Simulation summary

Task: estimate the r2SCAN+rVV10 result for one Kr atom in amorphous GeSe2 (at one cell's bottleneck, in a ring of 10 Ge and 10 Se atoms, centred 2.55 Å from the nearest atom of the undisturbed glass, closest contact Kr to Se 3.10 Å, at the transition state) (remark: a learned potential made the glass).
Answer: Bader charge of Kr -0.01 e, largest displacement of an atom of the glass 1.15 Å and strain energy of the glass 0.57 eV